Simulation summary

compound & symmetry & system & theory & remark & result \\
\hline
otherwise uncovered germanium (001) surface with 2×1 periodicity & - & reaction GeH2* → GeH* + H* (decomposition of an adsorbed fragment; the group's H moves to a surface Ge atom that is two bonds from its site) bridging the two atoms of one dimer (Ge and Ge), 2.56 nm² supercell & RPBE//r2SCAN+rVV10 & r2SCAN+rVV10 missed its lab check on barriers & activation energy 0.88 eV; activation energy for the back reaction 1.00 eV \\
a free-standing (100) film of 8 cation layers cut from tetragonal (P42/nmc) HfO2 & - & indexed on a 3.6 × 3.6 × 5.2 Å cell, with 1 H2O taken up on each face per 37 Å² cell & r2SCAN+rVV10 & not checked against measurements; it may have no barrier to the lower form; only metastable & energy measured from the monoclinic (P21/c) bulk and a reservoir of free H₂O at 0 K 397.9 meV per cation; ΔE above the lowest-energy configuration found for the same film 25 meV per cation \\
GaN & - & O-for-N substitution complexed with a Ga vacancy defect, charge +1, spin 3/2, about Cs symmetry, nucleus: N with 4 Ga at 1.94 to 1.96 Å, 2.98 Å from the atom with the most spin, mean of 2 alike & r2SCAN on HSE06 geometries & a state with opposed spins is lower; the ground state is unsure; in a test radical the isotropic part was over 25% off the all-electron value & isotropic hyperfine parameter A_iso of ¹⁴N 2.01 MHz; axial part b of the ¹⁴N hyperfine interaction (A∥ = a_iso + 2b) 0.96 MHz \\
AlMe2Cl on the clean (100) surface of copper & - & 0.99 intact molecules per nm² & r2SCAN+rVV10 & this method missed its lab check & E(adsorbate/surface) − E(surface) − ½E([AlMe2Cl]2) -0.82 eV \\
gaseous AlCl2(OiPr)⁻ & - & doublet, anion of: dichloro(isopropoxo)aluminium & ωB97X-D3(BJ) & - & Al–Cl distance (center to ligand) 2.211 Å; Al–O interatomic distance 1.745 Å; Cl–Al–Cl valence angle 106 °; smallest ∠(Cl–Al–O) 107 °; largest Cl–Al–O bond angle 110 ° \\
gaseous SbH2(SiH3) & - & name: dihydrido(silyl)antimony & binary-encounter-Bethe (BEB) theory on Hartree-Fock orbitals with an ωB97M-V threshold & not checked against measurements & maximum of the total ionization cross section σ_ion(E) for electron collisions 10.1 Å²; E(σ_max) for electron-impact ionization 55 eV \\
amorphous InGaZnO4 & - & In atom (bonded to 5 O; 2.93 Å from the defect) at an O vacancy (charge 0; the missing O was bonded to 1 In, 1 Ga and 2 Zn; nearest metals Zn at 1.5 Å, Ga at 2.0 Å, Zn at 2.3 Å, In at 2.9 Å and Ga at 3.3 Å) & r2SCAN meta-GGA & not checked against measurements; a learned potential made the glass; with the core hole its sign may differ & initial-state In 1s core-level binding energy shift relative to the In average in the defect-free film 0.08 eV; initial-state contribution to the In 1s binding energy shift, referenced to the same atom with no defect present 0.42 eV \\
neutral complex [CoCl₃(H₂O)₃] in water & - & geometry: octahedral, multiplicity: 1 & ωB97M-V/SMD//B3LYP-D4 with no outer waters & - & intrinsic atomic orbital (IAO) charge of the Co atom 1.27 e; average intrinsic atomic orbital (IAO) charge per Cl ligand -0.60 e; mean IAO partial charge on the H₂O ligands 0.18 e; most positive H atomic charge (IAO) 0.443 e \\
Ir(111) slab with a p(2×2) array of O adatoms in threefold fcc positions (¼ monolayer) & - & Cl atom (bonded to 2 Ir of the surface) of reacted SiMeCl3 (split into CH3Cl2Si (on Ir and O) and Cl (on Ir)), 0.98 nm⁻² coverage & RPBE ΔSCF on r2SCAN+rVV10 geometries & not checked against measurements; other products may be lower & core-level Cl 2p3/2 binding-energy shift (relative to Cl bonded to Si in gaseous SiMeCl3, after adding the adsorbate-free surface's work function) -2.53 eV \\
amorphous Al₂O₃ surface at a coverage of 7.2 OH per nm² & - & O atom (bonded to 2 H, and to Al of the surface; donating an H bond to O) of intact adsorbed H2O, 0.90 nm⁻² coverage & r2SCAN+rVV10 & one small patch, and a learned potential made the glass; the surface is metastable, as it has a lower form & distance from O to its nearest bonded H neighbour 0.97 Å; longest O–H bond 1.00 Å; r(O_ads–Al_surf) 2.18 Å; H···O hydrogen-bond length (as donor) 1.67 Å; vertical distance above the highest heavy atom of the adsorbate-free surface -1.5 Å \\
α-quartz SiO2(0001) with 9.7 geminal silanols per nm² & - & recoil ejection of Si(OH)2 from the surface, T = 0 K, supercell area 1.44 nm², one trajectory following a 17.04 eV outward normal recoil of the whole Si(OH)₂ species, with its Si atom 1.00 Å deeper than the topmost atom and 2 Si–O bonds to the surface & r2SCAN molecular dynamics & may be off, as the trajectory didn't conserve energy well & increase in potential energy at t = 183.05 fs 11.43 eV; increase in potential energy at t = 254.7 fs 12.50 eV; increase in potential energy at t = 310.47 fs 11.25 eV \\
dissociative electron ionisation of an isolated RhOF₂ molecule into RhF₂⁺, atomic oxygen and 2 outgoing electrons & - & - & CCSD(T)//ωB97X-D3(BJ) & not checked against measurements; some of this molecule's thresholds have a large triples correction & minimum energy thermochemically required for the reaction at 0 K 14.09 eV \\
the reaction SiH2I2* → SiH2I* + I* on Co/Si-terminated CoSi(100) & - & - & harmonic transition-state theory on optB88-vdW//rev-vdW-DF2 & the same calculation in rev-vdW-DF2 missed its lab check on barriers; an adsorbate has partly split; it probably has a faster way to split & base-10 logarithm of the forward reaction rate constant in s⁻¹ at 200 °C 11.2; base-10 logarithm of the forward reaction rate constant in s⁻¹ at 300 °C 11.4; base-10 logarithm of the forward reaction rate constant in s⁻¹ at 400 °C 11.5 \\
Al₂Cu & I4/mcm, no. 140 & pair of substitutional titanium (replacing aluminum) and interstitial fluorine atoms, θ phase structure, 96-site supercell, 3.23 Å apart, sharing no host neighbours, F beside 2 Al & RPBE on rescaled r2SCAN geometries & not checked against measurements; the interaction reaches far, so further shells and periodic images may matter & E_bind (> 0 attractive, < 0 repulsive) -0.055 eV \\
amorphous Ga-Zn oxide (Ga:Zn = 1:2) & - & O atom (bonded to 1 Ga and 3 Zn; 3.60 Å from the defect) at an O vacancy holding one H (charge +1; as H on metal; the missing O was bonded to 4 Zn; nearest metals Zn at 1.8 Å, Zn at 2.0 Å, Zn at 2.5 Å, Zn at 3.0 Å and Ga at 3.0 Å) & HSE06 on r2SCAN geometries & such values missed their lab check; a learned potential made the glass & electric quadrupole coupling constant C_Q of the O-17 nucleus -1.96 MHz \\
gaseous GaBr3(thf) & - & name: tribromo(tetrahydrofuran)gallium & ωB97X-D3(BJ) & - & center-to-ligand d_min(Ga–Br) 2.285 Å; maximum centre-to-ligand Ga–Br distance 2.302 Å; Ga–O interatomic distance 2.004 Å; min ∠Br-Ga-Br 116 °; widest angle at gallium between two Ga–Br bonds 118 °; smallest ∠(Br–Ga–O) 99 ° \\
amorphous Ga-Zn oxide (Ga:Zn = 5:1) & - & Ga atom (bonded to 5 O; 3.89 Å from the defect) at an O vacancy holding one H (charge +1; as H on metal; the missing O was bonded to 3 Ga; nearest metals Ga at 1.8 Å, Ga at 2.2 Å, Ga at 2.4 Å, Ga at 3.3 Å and Ga at 3.5 Å) & HSE06 on r2SCAN geometries & such values missed their lab check; a learned potential made the glass & C_Q (e²qQ/h) of ⁷¹Ga 11.7 MHz \\
8-formula-unit SrTiO₃ perovskite supercell with 1 Mg substituted for Ti and 2 La for Sr & - & most favorable arrangement found, cell and ions relaxed, space group P1, referred to pseudo-cubic axes a ≤ b ≤ c & r2SCAN+rVV10 & not checked against measurements; functionals disagree on how polar it is; the cell is polar, so this may be a frozen ferroelectric's response; omits the quantum motion that keeps real SrTiO3 non-polar; includes local shifts around the defects & formal-charge ionic polarization 8.0 μC cm⁻² \\
H₂ on Ru(0001) in the presence of preadsorbed Cp (1.3 × 10¹⁴ cm⁻²) & - & supercell area of 1.59 nm² & rev-vdW-DF2 & this method missed its lab check on clean surfaces; it may split as it lands; the clean surface's cell may differ in width & E_ads − E_ads(clean surface), positive if weaker 0.04 eV \\
a shorted capacitor of tetragonal (P4mm) KNbO3 (001) between Ir-ended IrAl(001) electrodes & - & 17 cation planes thick, ending in KO, CsCl-type IrAl strained to fit the film, abrupt single-domain model & LDA on r2SCAN+rVV10 geometries & not checked against measurements; the electrode is strained by up to 6.1%; sensitive to the k-mesh; carriers spilled into the film in r2SCAN+rVV10, so barriers and fields reflect a pinned band edge, not the interface & out-of-plane electric field E_film (negative if opposed to the polarization P) -2.1 MV/cm \\
the gas-phase dissociation Si(iBu)Cl2⁺ → Si(iBu)Cl + Cl⁺ & - & - & ωB97M-V//ωB97X-D3(BJ) & not checked against measurements & reaction energy for dissociation at 0 K 9.48 eV \\
WSi₂ thermal ALD with alternating WOF₄ and SiH₂Cl₂ pulses, WOF₄ first, on Si-terminated tetragonal WSi₂(112) & - & doses: 10 Pa for 2 s then 100 Pa for 10 s, with 5 s purges & a mean-field microkinetic model on rev-vdW-DF2 (worse than guessing on published processes) & this model missed its lab check; some by-products' volatility is assumed; saturation is unsure, as dense layers rebuild the surface; no growth of WSi2, with solid SiO2 favoured; that may be false, as this functional puts deposition too far uphill & net Si gain per ALD cycle at a substrate temperature of 100 °C 0.00 atoms/nm²; net W gain per ALD cycle at a substrate temperature of 100 °C 0.00 atoms/nm² \\
an extra Mo atom in amorphous SiOₓ with x = 1.5 & - & charge 0, mean over cells & DD-PBE0 on r2SCAN geometries & not checked against measurements; the glass is a bond-switching model; an electronic state is unsure & diffusion barrier for 10 Å of travel starting at the global-minimum site 4.20 eV \\
otherwise hydrogen-terminated 4H-SiC(0001) surface with steps one bilayer high & - & reaction C2H4(g) → C2H4* (addition to dangling bonds; one C atom bonds to each site) at two neighbouring atoms of a step's edge (bare C and bare C), 2.62 nm² supercell & r2SCAN+rVV10 & not checked against measurements & adsorption energy of the reactant before it reacts (negative values mean binding) -0.24 eV; reaction energy from separated reactants to product -3.06 eV \\
N₂ adsorbed on Si(110)-(1×1)-H with monolayer H termination of the top Si atoms & - & 0.80 intact molecules per nm² & r2SCAN+rVV10 & - & smallest interatomic distance between non-bonded adsorbate N and surface H atoms 3.06 Å; largest N-N bond length change, adsorbed minus free molecule 0.001 Å \\
gas-phase ligand exchange SiH3N(CH3)2 + Zn(C2H5)2 → SiH3CH2CH3 + Zn(N(CH3)2)(C2H5) & - & - & ωB97M-V//ωB97X-D3(BJ) & - & κ_Eckart (highest TS, 100 °C) 1; κ_Eckart (highest TS, 200 °C) 1; κ_Eckart (highest TS, 300 °C) 1; κ_Eckart (highest TS, 400 °C) 1 \\
a-GaZnO (Ga:Zn = 1:5) & - & O atom (bonded to 4 Zn at 1.95 to 2.02 Å) (the higher in coupling of 2 such), defect-free quenched configuration #1 & LAK on r2SCAN geometries & such values missed their lab check; a learned potential made the glass & electric quadrupole coupling constant C_Q of the O-17 nucleus 1.81 MHz \\
aqueous [Au(CH3N5)(OH)(H2O)2]²⁺ & - & square planar, singlet, ligand bound by 1 ring N, protonated at ring N; ligand, in any protonation state: 5-aminotetrazolate & B3LYP-D4/C-PCM with no outer waters & - & highest harmonic frequency 3713 cm-1 \\
aqueous HO₂⁻ etch step that breaks the Mo-O bond of the MoO₃ model cluster MoO₂(OH)-OMoO₂OH but not the etchant's O-O bond & - & 3 additional explicit H₂O, etchant at 1 mol L⁻¹, path starting with binding of the new group at the metal center & LC-ωPBE-D3(BJ)/SMD//B3LYP-D4 & this method missed its lab check; the vibrations don't confirm a saddle; includes the metal's uptake of water; the metal may hold too few waters; forms with a further bridge, which can be much lower, were left out & Gibbs energy of activation Δ‡G for TS1 measured from the isolated reactants (formation of the Mo-O bond, 25 °C) -69.7 kJ mol⁻¹; free energy of the third transition state (Mo-O bond breaking) with respect to the isolated reactants at 25 °C -46.6 kJ mol⁻¹ \\
gas-phase reaction GaCl2(OtBu) → GaCl2(OH) + Me2C=CH2 & - & - & PBE0-D3(BJ) & not checked against measurements & ΔH^‡(298 K), single step 217.2 kJ mol⁻¹; entropy change from reactants to transition state at 298 K and 1 bar, one step 20 J/(mol K) \\
H-capped 4H-SiC(0001̄) & - & neutral As atom on Si's site, cell area 0.98 nm² & r2SCAN+rVV10 & a state is metallic, and so sensitive to the k-mesh; a structure isn't fully relaxed; its k-points omit Γ, so the gap may be too wide & calculated gap of the thin slab with its surface states (with As in the second atomic layer) 0.00 eV \\
gaseous GeFCl3 & - & name: trichlorofluorogermane & CCSD(T)//ωB97X-D3(BJ) & not checked against measurements & adiabatic ionisation energy 11.78 eV; EA (vertical) 0.40 eV; AEA 1.73 eV; vertical detachment energy (VDE) of the anion 3.51 eV \\